Calculations on a complex of a Li-for-Al substitution and the H interstitial (Li_Al–H_i) in wurtzite AlN (charge +1, spin 1, about Cs symmetry, nucleus: Al with 4 N at 1.86 to 1.94 Å and 1 Li at 2.54 Å, 1.94 Å from the atom with the most spin, mean of 2 alike) with HSE06 hybrid DFT (remark: the ground state is unsure) yield a quadrupole coupling eQVzz/h of ²⁷Al of 8.98 MHz, a field-gradient asymmetry η of 0.37, a net spin on the atom (in its Voronoi cell) of 0.001 electrons, a net s spin on the atom (in its PAW sphere) of -0.003 electrons, a net p spin on the atom (in its PAW sphere) of -0.003 electrons and a net d spin on the atom (in its PAW sphere) of 0.005 electrons. With r2SCAN on HSE06 geometries, we obtain for the Rh interstitial (Rh_i) in α-Al2O3 (charge 0, spin 1/2, about C1 symmetry, nucleus: Al with 5 O at 1.78 to 2.20 Å and 1 Rh at 2.16 Å, 2.16 Å from the atom with the most spin) a quadrupole coupling eQVzz/h of ²⁷Al of -16.2 MHz and a net spin on the atom (in its Voronoi cell) of -0.024 electrons.